First-principles data

Calculations on rhombohedral ZnCuO$_2$ [R$\bar{3}$m] (12 GPa) with DFT (LDA) yield a total magnetic moment per atom of 0.25 μB/atom.